Formula	Method	Remark	Result
gas-phase dissociative ionization e⁻ + RhMeCl → RhMe⁺ + Cl + 2 e⁻	B2GP-PLYP-D3(BJ)//ωB97X-D3(BJ)	not checked against measurements; spin-contaminated	thermochemical threshold Eth(0 K) 11.30 eV
the gas-phase abstraction Al(CH3)2Cl + H → Al(CH2)(CH3)Cl + H2	ωB97M-V//ωB97X-D3(BJ)	this method missed its lab check on activation energies	activation enthalpy at 298 K relative to the separated reactants on the doublet surface 32.1 kJ mol⁻¹